Calculated properties

Formula  Symmetry  Method  Remark  ω_max(Γ) [1/cm]
orthorhombic ordered Cs2MgSn0.5Si0.5  Amm2, #38  r²SCAN  without LO-TO splitting  356